First-principles data

## GaFe8Ge2 (Immm)
r2SCAN results
V/N: 12.8 Å³ per atom

## Ir2CaAs2 (P3221)
r2SCAN results
minimum Ir–As interatomic distance: 2.33 Å
minimum Ca–As interatomic distance: 3.07 Å

## CuFeP (P4/nmm)
r2SCAN results
largest sphere-integrated spin magnetisation: 1.33 Bohr magnetons

## CdTlRbBr6 (P312)
r2SCAN+rVV10 results
Vzz(Rb): -1.64 ×10²¹ V/m²
rubidium electric field gradient (EFG) asymmetry parameter: 0.00
magnitude of CQ(Rb): 5.30 MHz
highest pure quadrupole resonance frequency of rubidium: 2.65 MHz
Vzz(Tl): -0.85 ×10²¹ V/m²
thallium electric field gradient (EFG) asymmetry parameter: 0.00